DFT results

formula  space group  functional  result
CsBe2Cl5  C2  r2SCAN+rVV10  density of states effective mass for electrons 0.54 m_e; effective conduction band density of states (300 K) 1e+19 per cm³; spacing of the two lowest CBs 0.48 eV; hole effective mass mp* 7.9 m_e; hole DOS mass mdh 15 m_e; valence-band effective DOS at 300 K 1.5e+21 per cm³
Hf2TiPdN  P4/mmm  r2SCAN  real permittivity ε′ at 633 nm 4.6; optical dielectric constant (imaginary part, 633 nm) 17